amorphous InGaZnO_x (In/Ga/Zn molar ratio 2/3/1), In atom (bonded to 5 O; 3.86 Å from the defect) at an O vacancy (charge +2; the missing O was bonded to 2 In, 1 Ga and 1 Zn; nearest metals Ga at 1.7 Å, Zn at 2.1 Å, In at 2.4 Å, In at 2.5 Å and In at 3.5 Å) by r2SCAN (remark: such values missed their lab check, which had only other elements; a learned potential made the glass; includes a lasting rearrangement of the glass) → quadrupole coupling C_Q of ¹¹⁵In 320 MHz, field-gradient asymmetry η 0.63
(110)-oriented NiAl with Al(CH3CH(CH2)CH3)2Cl adsorbed on its Al/Ni-terminated surface by rev-vdW-DF2 (remark: this method missed its lab check) → adsorption energy (negative if bound) -1.54 eV, formation energy (against Al(s), CH4(g), HCl(g) and H2(g)) 2.47 eV